Simulation summary

KScSSe (P3m1); WC; formation energy: -1.72 eV/atom
rhombohedral Cl6Li2RbY (R-3), strained +5.4% in shear between [0001] and [1-100]; HSE (remark: without LO-TO splitting); highest zone-center phonon frequency: 315 cm-1
monoclinic AsLa4PSb2 (P2/m), +0.5% axial strain in the [001] direction; GGA-PBEsol; lowest optical phonon at the zone centre (negative if imaginary): 68.20 cm⁻¹
tetragonal IrTi2 (I4/mcm); PET-MAD-S 1.6 (machine-learned potential) (remark: without LO-TO splitting); highest zone-center phonon frequency: 267 cm-1
strontium pyroantimonate weberite; MACE-MPA-0 (machine-learned potential); volume: 14.1 Å³/atom
V3Cr (Immm); HSE (remark: without LO-TO splitting); highest zone-center phonon frequency: 305 cm-1
tetragonal As2CaCu2 (I4/mmm); r²SCAN; calculated band gap: 0.00 eV
Hf2SnS3Se3 (P3m1); r2SCAN+rVV10; formation energy: -1.28 eV/atom
MgCd3Te4 (P3m1), +2% uniaxial strain along [1-100]; RS-DDH; calculated smallest direct gap: 1.837 eV
trigonal HgMgTe2 (P3m1); r2SCAN+SOC (remark: doubtful: it includes the strain energy of another functional's geometry); formation energy: -0.63 eV/atom
PtAgCu (P3m1); SevenNet-l3i5 (machine-learned potential); volume: 15.2 Å³/atom
Ca2AsF (Pmmn), on the lattice of Ca2PF; HSE; calculated band gap: 1.69 eV
tetragonal BaCaMo2O8 (I-4); PBEsol+U; volume: 14.5 Å³/atom
tetragonal BaF4Sr (P4/mmm), m/n superlattice, m = 1, n = 1; GGA-PBEsol; birefringence (extraordinary less ordinary index): 0.002
monoclinic Al3As4In2Sb (Cm); MACE-MPA-0 (machine-learned potential); formation energy: -0.32 eV/atom
Hf3TaC2N2 (P4/mmm); PET-OMat-S (machine-learned potential); shear modulus (Hill average): 164.2 GPa; Young's modulus (Hill average): 407.9 GPa; elastic constant C11: 486.8 GPa; elastic constant C12: 205.9 GPa; elastic constant C13: 112.4 GPa; elastic constant C33: 537.9 GPa
KLiF2 (R-3m); GGA-PBEsol (remark: without LO-TO splitting); highest zone-center phonon frequency: 853 cm-1
tetragonal As4BeMgSn2 (I-4); rSCAN (remark: doubtful: it includes the strain energy of another functional's geometry); formation energy: -0.32 eV/atom
hexagonal GeNb (P63/mmc); HSE (remark: doubtful: it includes the strain energy of another functional's geometry); formation energy: -0.09 eV/atom
ZrSn2C3 (Imm2); PET-OMat-S (machine-learned potential); lowest optical phonon at the zone centre (negative if imaginary): 117.4 cm⁻¹; mean lattice thermal conductivity at 300 K: 54.33 W/(m K); mean lattice thermal conductivity at 300 K with a single isotope of each element: 72.03 W/(m K)
trigonal Ba3P2 (barium phosphide) (P-3m1); PET-OMat-S (machine-learned potential); volume: 36.5 Å³/atom
cubic GeLiRhZr (F-43m); r²SCAN (remark: doubtful); mean electron effective mass: 4.96 m_e
KHF2 (R-3m); r2SCAN+D3(BJ); static dielectric constant: 4.8
orthorhombic GeTaV (Fmmm), lattice fixed to that of TaNbGe; GGA-PBEsol (remark: doubtful); phonon-limited resistivity at 300 K: 114.2 μΩ cm